Simulation summary

Formula & Space group & Case & Functional & Remark & Result \\
\hline
substitutional S on W sites at the WSi2(110)/TaN(0001) interface (tetragonal WSi2, Ta-terminated WC-type TaN) & - & most stable solute position, Γ = 1/0.71 atoms/nm², 4:9 interface supercell, twisted by 0.2°, TaN lattice strained 3.1% and 2.3% & r²SCAN & an idealized interface, with no sites tried inside the TaN & d_min(S-Si) at the S solute 2.15 Å; d_min(S-Ta) at the S solute 2.31 Å; Bader partial charge of the S impurity atom -1.37 e; atomic volume of the S solute (Voronoi) 14.9 Å3 \\
a-HfO2 (6.7 OH/nm²) & - & reaction O-H* + HfCl4 → O-HfCl3* + HCl, simulation cell cross-section 1.19 nm² & rev-vdW-DF2//r²SCAN+rVV10 & r2SCAN+rVV10 missed its lab check on barriers; one patch of a glass that a learned potential made & activation barrier from the adsorbed state 1.05 eV; apparent activation energy relative to the separated reactants -1.31 eV \\
Cl-covered Cu(110) at a coverage of 8.4 Cl atoms/nm², starting from the clean surface & - & 0.72 nm^2 surface supercell & r²SCAN+rVV10 & from a provisional projection & initial-state average ICOHP of the back bonds to Cu left unbroken, for surface Cu that gains 1 added Cl neighbours -0.89 eV; mean ICOHP of the intact Cu–Cu back bonds after modification, for surface Cu bonded to 1 added Cl -0.81 eV \\
the aqueous cleavage of the Si-O bond of Si(OH)2F-OSiH3 (a cluster model of SiO2) by water (helped by NH4⁺) & - & 3 further explicit waters, etchant at 1 mol/L, associative path & LC-ωPBE-D3(BJ)/SMD//B3LYP-D4 & this method missed its lab check; the change with temperature is unreliable & log10 of the Eyring rate constant per bond (s⁻¹) at 80 °C and 1 M etchant 2.3 \\
zinc-blende Si0.5Ge0.5 & - & V_{Si}–V_{Ge} pair, an ordered alloy, charge -1, spin 1/2, about C1 symmetry, nucleus: Si with 3 Ge at 2.47 to 2.61 Å and 2 Si at 2.78 to 2.82 Å, 4.41 Å from the atom with the most spin & DD-PBE0 on HSE06 geometries & the ground state is unsure; sensitive to the k-mesh; rough, as it's sensitive to the k-mesh; the isotropic part lacks core polarization & isotropic hyperfine interaction with the ²⁹Si nucleus -116 MHz; anisotropic ²⁹Si hyperfine constant b (A∥ = a + 2b) 1.73 MHz \\
an isolated pair of neutral Na and Rh atoms & - & lowest electronic state found & scalar-relativistic r²SCAN & - & HOMO energy at 1.8 Å -4.07 eV; HOMO energy at 2 Å -4.08 eV; HOMO energy at 2.2 Å -3.90 eV; HOMO energy at 2.4 Å -3.88 eV \\
polar orthorhombic (Pca21) HfO2 with Al on 3.12% of the cation sites, Gd on 3.12% of the cation sites and compensating vacancies on 1.56% of the O sites & - & stress-free, one quasi-random Hf30AlGdO63 cell & r²SCAN+rVV10 & - & mean atomic charge of Al from Bader analysis 2.57 e; mean atomic charge of Hf from Bader analysis 2.73 e; mean atomic charge of Gd from Bader analysis 2.21 e; mean atomic charge of O from Bader analysis -1.38 e \\
reaction Cu(cyclo[CCHCHCHCH])* → Cu* + cyclo[CCHCHCHCH]* on Al-terminated θ-CuAl2(001) & - & - & r²SCAN+rVV10//rev-vdW-DF2 & the same calculation in rev-vdW-DF2 missed its lab check; the saddle has no imaginary mode on a rigid slab; the surface itself rearranges & intrinsic activation energy of the surface step, from the adsorbed reactant 0.08 eV \\
cubic-derived (Fm-3m) ZrO2 (110) film with 8 layers of metal ions and vacuum on both sides & - & each surface carrying 3 added H2O per 36 Å² & LDA on r²SCAN+rVV10 geometries & not checked against measurements & relative energy of the parent bulk polymorph, referenced to bulk monoclinic P21/c 94.9 meV per cation \\
wz-AlN with Si and compensating vacancies on 6.25% and 2.08% of the cation lattice sites, respectively & - & (0001) film, -1% biaxial strain, one Al44Si3N48 SQS & r²SCAN+rVV10 & not checked against measurements & longitudinal wave velocity along the c axis at constant electric displacement 11.32 km s⁻¹ \\
bare Co(0001) & - & reaction Hf(NMe2)4 → C8H23HfN4* + H* (by C-H scission; Hf(NMe2)4 = tetrakis(dimethylamido)hafnium) at a full inhibitor layer of acetic acid (bound by AcOH → C2H3O2* + ½ H2; 6.8 per nm²), 1.47 nm² cell, gas at 10 Pa & transition-state theory on rev-vdW-DF2//r²SCAN+rVV10 & not checked against measurements; a product has no bond to the surface, and might desorb; assumes that the H is carried off; the inhibitors move aside, over an unknown barrier; with estimated vibrations & base-10 logarithm of the per-site net rate in s⁻¹ at 150 °C, assuming no competing reactions -22.9; base-10 logarithm of the per-site net rate in s⁻¹ at 250 °C, assuming no competing reactions -19.6; base-10 logarithm of the per-site net rate in s⁻¹ at 350 °C, assuming no competing reactions -17.3 \\
O3 adsorbate on a distorted, bare cubic TaN(100) slab & - & coverage 0.65 per nm², reacted: split into 3 × O (on Ta), 2 O-O bonds opened & vdW-DF2 & the same calculation in r2SCAN+rVV10 missed its lab check; the product may have another structure in this method; the thin slab distorts; the surface is metastable, as it has a lower form; other products may be lower & reactive adsorption energy E_ads vs. gas-phase adsorbate (more negative = stronger binding) -17.26 eV \\
Ti in place of Hf in a stack of (010) monoclinic HfO2 between (001) TiN electrodes & - & in m-HfO2, 10.6 Å from the outermost atomic plane of the electrode at interface 1, coordinated by 7 O, 9.4×10¹³ cm⁻² & HSE & one site in one model; a hybrid's energy for a metal is a doubtful reference; not checked against measurements & formation energy at the electrode's Fermi level (against hcp Ti and hcp Hf) 0.85 eV \\
pristine C54 TiSi2(001) & - & surface Si atom (bonded to Si and 4 Ti, and to Si of the adsorbate; 0.2 Å above the adsorbate-free surface's top heavy atom) beside intact adsorbed SiH2(NEt2)2, coverage = 0.64/nm2 & r²SCAN on r²SCAN+rVV10 geometries & the thin slab distorts; the surface is metastable, as it has a lower form; partly dissociated, with a bond stretched by over 18% & Q_Bader of Si (ground state) -0.47 e; Q_Bader of Si (final state, incl. core-hole charge) -1.21 e \\
gaseous Ta(NEt2) & - & name: (diethylamido)tantalum & ωB97M-V//ωB97X-D3(BJ) & not checked against measurements & VEA 0.08 eV; adiabatic electron affinity 0.18 eV; vertical photodetachment energy of the anion 0.25 eV \\
O at the 52.2° Σ75 (3 -4 0)/(2 -11 10) asymmetric GB in bcc Mo & - & lowest arrangement found, 5.37 solute atoms per nm² & RPBE & not checked against measurements; a lower structure may exist & E_seg relative to the most stable site in bulk Mo, averaged per solute atom (negative if bound) -2.61 eV \\
gaseous WO2Br & - & name: bromodioxotungsten & binary-encounter-Bethe (BEB) theory on Hartree-Fock orbitals with an ωB97M-V threshold & not checked against measurements; Hartree-Fock's electronic state may differ from DFT's & peak total electron-impact ionisation cross-section 9.77 Å²; peak position of the electron-impact ionization cross section 82 eV \\
BN & F-43m & Cu on B's site, charge -2 & HSE & from a small supercell, whose images affect the defect strongly & separation between the copper atom and each of its 4 nearest nitrogen atoms 1.82 Å; longitudinal force constant ΦL(Cu–N) for the 4 N atoms nearest to Cu 17.3 eV/Å² \\
the gas-phase oxidative addition Ru(cymene) + H2O → RuH(cymene)(OH) & - & cymene: p-cymene & ωB97M-V//ωB97X-D3(BJ) (ωB97X-V for some structures) & - & Eckart tunneling correction factor at 100 °C for the highest transition state on the triplet path 2.8; Eckart tunneling correction factor at 200 °C for the highest transition state on the triplet path 1.9; Eckart tunneling correction factor at 300 °C for the highest transition state on the triplet path 1.5; Eckart tunneling correction factor at 400 °C for the highest transition state on the triplet path 1.3 \\
[1-10] symmetric tilt boundary Σ83 (119) in face-centred cubic silver & - & - & GGA-PBEsol & the same calculation in r2SCAN missed its lab check; a lower structure may exist; may depend on the cell's size & γGB 0.509 J/m^2 \\
isolated neutral F–Ge diatomic system & - & lowest-energy spin-unrestricted solution found & scalar-relativistic r²SCAN & - & expectation value of S² at a separation of 1 Å 0.76; expectation value of S² at a separation of 1.1 Å 0.76; expectation value of S² at a separation of 1.2 Å 0.76; expectation value of S² at a separation of 1.3 Å 0.76; expectation value of S² at a separation of 1.4 Å 0.76; expectation value of S² at a separation of 1.5 Å 0.76 \\
4H-SiC & P63mc & V_{C}–As_{Si} pair, 4H polytype, charge 0, spin 1/2, on the hexagonal site of Si and the quasi-cubic site of C, about Cs symmetry, nucleus: Si with 3 C at 1.88 Å, with the most spin & r²SCAN on HSE06 geometries & the isotropic part lacks core polarization & isotropic hyperfine interaction with the ²⁹Si nucleus -455 MHz; anisotropic ²⁹Si hyperfine constant b (A∥ = a + 2b) -50.1 MHz \\
ion-pair production in the gas phase (e + Rh(SiH3)(CO)4 → Rh(CO)4⁺ + SiH3⁻ + e) & - & - & r²SCAN-D4//ωB97X-D3(BJ) & not checked against measurements & thermochemical threshold at 0 K 8.25 eV \\
a-Al2O3 (7.2 OH/nm²) & - & N atom (bonded to 2 C and Si; accepting an H bond from O) of intact adsorbed SiMe2(NMe2)2, coverage = 0.90/nm2 & r²SCAN on r²SCAN+rVV10 geometries & one small patch, and a learned potential made the glass; the surface is metastable, as it has a lower form & Q_Bader of N (ground state) -1.49 e; Q_Bader of N (final state, incl. core-hole charge) -1.32 e; number of electrons gained by the adsorbate on core-hole formation from Bader analysis, which overestimates the charge transfer 0.11 \\